HSE03 run on CsI, thin (001)-oriented layer, about 8 Å thick finished: ionization energy = 6.01 eV
r2SCAN run on Sn2Si4C5Ge in Cm, B_Si center (site 3 of 4), 25% B (remark: doubtful) finished: density of states within about 0.4 eV of the Fermi level = 0.056 states/eV per atom
PBE+D3(BJ) run on Sb4Se3S3 in C2/m finished: mean distance from S to its 3 nearest neighbours = 2.744 Å
r2SCAN run on InTaS2Se2 in P21/c finished: density of states within about 0.4 eV of the Fermi level = 0.245 states/eV per atom
PET-MAD-S 1.6 (machine-learned potential) run on Bi2Sb2Se3Te3(010) surface in Cm, 8.4 Å film finished: surface energy = 0.26 J/m²
PBEsol run on Ag2NiSn, thin (100)-oriented layer, about 9 Å thick (on the ordered crystal's own axes), with Au for the outermost Ni finished: work function = 4.78 eV
AM05 run on ZrTi3N4 in Pm-3m, Zr_Ti⁰ center, 32-atom cell finished: density of states within about 0.4 eV of the Fermi level = 0.389 states/eV per atom
r2SCAN run on LaCoO3(11-20) surface in R-3c, 10.8 Å film finished: ionization energy = 5.24 eV
LDA run on VW(010) surface in Cmmm, 11.0 Å film finished: work function = 5.03 eV
PBE0@PBE run on AlN(10-10) surface, 5.4 Å film finished: electron affinity = 2.47 eV; vs observed: AlN (wurtzite, P63mc): electron affinity = 1.9 eV (298 K)
PBE run on NaBi(101) surface in P4/mmm, 16.9 Å film finished: surface energy = 0.25 J/m²
PBEsol run on Cs4Au7Sn2 in R-3m, Ag_Au center (6-fold site), 1 in 14 finished: substitution energy = 0.41 eV
HSE06@PBE run on GaInO3 in R-3 finished: computed band gap = 3.33 eV; vs observed: GaInO3 (β-Ga2O3 type, C2/m): band gap = 3.3 eV (approximate)
PBE run on 1T-SnSe2 in P-3m1, under -1% of biaxial strain in the (0001) plane finished: computed widest gap near the Fermi level = 0.457 eV, computed gap between filled and empty levels = 0.457 eV; vs observed: unstrained SnSe2 (P-3m1): band gap = 1.0 eV
PET-OMat-S (machine-learned potential) run on NiCuSi(110) surface in F-43m, 5.7 Å film finished: surface energy = 1.36 J/m²
PBE run on mitrofanovite Pt3Te4(10-11) surface, 3.5 Å film finished: work function = 5.00 eV
PBE run on Ga4AlAs4Sb(100) surface in Imm2, 6.2 Å film finished: electron affinity = 4.71 eV
optB88-vdW run on YNbSe4 in P2/m, nanosheet, 2 layers finished: work function = 5.97 eV
PBE run on HfZr2CN2(010) surface in Imm2, 6.9 Å film finished: mean distance to the nearest neighbour = 2.245 Å, distance between the film's outermost nuclei = 4.721 Å, shortest distance between two atoms = 2.171 Å
PBE run on B19 TiPt in Pmma, Ag substituting for Pt, 1 in 16 finished: lattice constant a = 4.642 Å, lattice constant b = 2.779 Å, lattice constant c = 4.889 Å, mean distance from the doped site to its 12 nearest neighbours = 2.855 Å, change in volume per atom = 0.508 %
r2SCAN run on tetragonal scheelite BiVO4, Vac_V⁰ center, 24-atom cell finished: mean outward shift of the defect site's first shell of neighbours = 0.579 Å, largest shift of a host atom = 0.717 Å
PBEsol run on MoSTe, nanosheet (remark: doubtful) finished: ionization energy = 5.91 eV
PBE+D3 run on In2GaAlSb4 in P1, Ge_Ga center, 1 in 4 finished: computed gap between filled and empty levels = 0.000 eV
LDA run on WTeSe in P63mc finished: volume = 22.0 Å³ per atom
PET-OMat-S (machine-learned potential) run on MgZn3Se4 in Pm-3m finished: elastic Debye temperature = 314.1 K
PET-OMat-S (machine-learned potential) run on SiGe5N8 in Pm, V_Ge⁰ center (site 2 of 5), 28-atom cell, from the pure elements finished: formation energy = 8.86 eV
rev-vdW-DF2 run on GeSb2Se4 in R3m, S_Se center (next to 6 Sb), 1 in 16 finished: lattice constant a = 4.026 Å, lattice constant c = 38.75 Å, mean distance from the doped site to its 6 nearest neighbours = 2.946 Å, change in volume per atom = -0.604 %
r2SCAN run on Ga6As2PSb3 in P31m finished: formation energy = -0.29 eV per atom
PBE run on Hf2Ga(101) surface in I4/mcm, 4.2 Å film finished: work function = 3.90 eV
PBEsol run on AlGaO3(0001) surface in R-3, 17.7 Å film finished: ionization energy = 6.66 eV
PBE run on Al(001) surface, 22.2 Å film finished: work function = 4.31 eV; vs observed: work function = 4.41 eV (fcc, (001) face)
PBEsol run on Ru2NbVO8 in Immm finished: density = 6.263 g/cm³, mean distance to the nearest neighbour = 1.934 Å, lattice constant a = 5.798 Å, lattice constant b = 6.580 Å, lattice constant c = 6.587 Å, mean distance from Nb to its 6 nearest neighbours = 1.992 Å